{"formula": "Mn substituting for Al at the Σ5 (310)[001] symmetric tilt grain boundary in L12 Al3Sc", "case": "segregant areal density 0.95 nm^-2", "xc": "r2SCAN + Landauer transport", "remark": "this method missed its lab check on pure metals' clean boundaries; what a magnetic solute adds depends strongly on the functional; may not be converged", "specific resistance for spin-up electrons [fΩ m²]": 3.73, "spin-down areal resistance [fΩ m²]": 3.82}
{"formula": "the reaction Al(acac)(CH3)2* → Al(CH3)2* + acac* on Ru(0001)", "case": "acac: acetylacetonate", "xc": "harmonic transition-state theory on optB88-vdW//rev-vdW-DF2", "remark": "the same calculation in rev-vdW-DF2 missed its lab check on barriers; a pose with a barely broken bond is lower; only an estimate, as no saddle converged; further bonds break past the saddle", "log10 kf(200 °C) in s⁻¹": 2.6, "log10 kf(300 °C) in s⁻¹": 4.7, "log10 kf(400 °C) in s⁻¹": 6.2}
{"formula": "the reaction Cu(CH3CH(CH2)NC(CH3)NCH(CH3)CH3)* → Cu* + CH3CH(CH2)NC(CH3)NCH(CH3)CH3* on Al-terminated θ-CuAl2(001)", "xc": "harmonic transition-state theory on RPBE//rev-vdW-DF2", "remark": "the saddle has no imaginary mode on a rigid slab; the surface itself rearranges", "log10 kf(200 °C) in s⁻¹": 4.5, "log10 kf(300 °C) in s⁻¹": 5.9, "log10 kf(400 °C) in s⁻¹": 6.8}
{"formula": "Be-doped m-ZrO2 (P21/c), 6.25 cat% Be, with 3.12% compensating O vacancies", "case": "relaxed lattice parameters and positions (zero stress), one Zr30Be2O62 SQS, no configurational averaging", "xc": "hybrid DFT (HSE06)", "mean static dielectric constant at fixed strain": 17.9, "minimum principal static dielectric constant (clamped, constant strain)": 15.6, "ε2^S (static, ε1^S ≤ ε2^S ≤ ε3^S, principal values)": 18.4, "largest principal low-frequency dielectric constant, clamped (fixed strain)": 19.7}
{"formula": "amorphous oxide with a metal composition of In:Ga:Zn = 1:1:2", "case": "In atom (with a share of the trapped electrons; neighbours O at 2.10, 2.15 and 2.23 Å; nearest metal Zn at 2.78 Å; 1.76 Å from the defect) at an O vacancy (charge 0; the missing O was bonded to 1 In and 2 Zn; nearest metals In at 1.8 Å, Zn at 1.8 Å, Zn at 2.2 Å, Zn at 2.8 Å and In at 3.4 Å)", "xc": "r2SCAN ΔSCF", "remark": "not checked against measurements; a learned potential made the glass", "In 3d core-level shift (CLS) from the mean In binding energy in the pristine film [eV]": -0.44}
{"formula": "clean RuAl(110) surface", "case": "C atom (in C12H13Ru; bonded to 2 H and 2 C; one of 2 alike) of reacted (benzene)(1,3-cyclohexadiene)ruthenium (split into C12H13Ru (on Al and Ru) and H (on Ru)), surface coverage 1.00 nm⁻²", "xc": "RPBE ΔSCF on r2SCAN+rVV10 geometries", "remark": "not checked against measurements; other products may be lower; the hole is probably overscreened in this small cell; a charge-transfer final state, so the main line may lie higher", "core-level C 1s binding-energy shift (relative to C bonded to 2 H and 2 C in gaseous Ru(C6H6)(chd), after adding the adsorbate-free surface's work function) [eV]": 0.14}
{"formula": "Co (0001), bare", "case": "reaction HfCl4 → HfCl3* + Cl* at a full inhibitor layer of ethanol (bound by EtOH → C2H5O* + ½ H2; 5.4 per nm²), 1.47 nm² supercell", "xc": "r2SCAN+rVV10", "remark": "the inhibitors move aside, over an unknown barrier", "TS bond length of the reacting Hf–Cl pair [Å]": 2.92, "TS bond length of the reacting Cl–Co pair [Å]": 2.29}
{"formula": "amorphous oxide with a metal composition of In:Ga:Zn = 1:3:6", "case": "O atom (bonded to 1 Ga and 3 Zn; 3.52 Å from the defect) at an O vacancy holding one H (charge -1; as H on metal; the missing O was bonded to 1 In, 1 Ga and 2 Zn; nearest metals Ga at 1.9 Å, Zn at 2.0 Å, Zn at 2.3 Å, In at 2.9 Å and Zn at 3.5 Å)", "xc": "DFT (r2SCAN)", "remark": "not checked against measurements; a learned potential made the glass; it may ionize in a larger cell; metals trap two of the electrons, and in HSE06 such forms are almost never as stable as charge +1; without the cell's charged background, about 0.2 eV higher per unit of positive charge; with the core hole its sign may differ", "initial-state O 1s core-level binding energy shift relative to the O average in the defect-free film [eV]": 0.56, "change in the atom's initial-state O 1s binding energy on introducing the defect [eV]": 0.01}